crystal	symmetry	case	method	remark	result
α-cristobalite SiO2(101) with 4.9 single silanols per nm²	-	etch step (*O)SiF3 + HCl(g) + NH3(g) → *OH + NH3(g) + SiClF3(g) (HCl breaking the last Si-O back bond, with NH3 as the proton's relay; once the site has reacted with 2 HF), 1.63 nm² cell	HSE06-D3(BJ)//r2SCAN+rVV10	r2SCAN+rVV10 missed its lab check on barriers; a higher saddle may lie on the way; the saddle covers only a later part of the step	transition-state energy relative to the separated reactants -0.35 eV
non-crystalline GeSe$_2$	-	reaction Se-Se + HBr → Se-Br + H-Se of one molecule with one Se-Se bond, at one 2.35 Å bond picked as typical, with the attacked Se bonded to 1 Se and 1 Ge, and the leaving Se to 1 Se and 1 Ge at an angle of 91° to the bond, with the molecule beside it, before it reacts	r2SCAN+rVV10	a learned potential made the glass	Se···Se separation between the attacked centre and the departing atom 2.35 angstrom; Se–Br distance (attacked atom to the molecule's Br) 5.10 angstrom; distance between the Br of the molecule and the transferred H 1.47 angstrom; distance between the leaving Se and the transferred H 3.44 angstrom
4H-SiC	P63mc	Ga on Si's site next to S on C's site, 4H polytype, charge 0, spin 1/2, on the hexagonal site of C and the hexagonal site of Si, about C1 symmetry, nucleus: S with 3 Si at 2.16 to 2.19 Å and 1 Ga at 2.28 Å, part of the defect, 2.19 Å from the atom with the most spin	HSE06	may not be the lowest state of this charge; the cell is far too small for this state; sensitive to the k-mesh; the isotropic part lacks core polarization	sulfur-33 hyperfine interaction principal value closest to zero 60.0 MHz; ³³S principal hyperfine coupling constant of intermediate magnitude 61.6 MHz; largest-magnitude principal value of the ³³S hyperfine tensor 65.6 MHz
gas-phase dissociative electron attachment e⁻ + ScEt2(OH) → ScEt(OH) + C2H5⁻	-	-	PBE0-D3(BJ)//ωB97X-D3(BJ)	not checked against measurements	reaction threshold energy from thermochemistry at 0 K 3.08 eV